Simulation summary

Zn3S2Se [R3m] (+3% biaxial strain in the (0001) plane) was studied in HSE06 hybrid DFT, where its calculated band gap Eg equals 2.7 eV.